Simulation summary

Formula; Symmetry; System; Method; Result
Li2Ni3O6; P-1, No. 2; -; r²SCAN+U; "mass density 4.74 g cm⁻³; decomposition energy (negative if stable) 31 meV per atom"
VWB4; P6_3mc, No. 186; nonmagnetic calculation; DFT-PBE; "mass density 8.76 g cm⁻³; energy of cohesion 6.98 eV atom⁻¹; electronic density of states at the Fermi level N(EF) 0.35 per eV per atom"
α-ZrPt; -; -; DFT-PBE; "mass density 12.28 g cm⁻³; decomposition energy (negative if stable) -115 meV per atom; energy of cohesion 6.97 eV atom⁻¹; electronic density of states at the Fermi level N(EF) 0.42 per eV per atom"
Fe5B3; I4/mcm; -; DFT-r2SCAN; "mass density 7.22 g cm⁻³; decomposition energy (negative if stable) 12 meV per atom; energy of cohesion 5.48 eV atom⁻¹; electronic density of states at the Fermi level N(EF) 0.46 per eV per atom"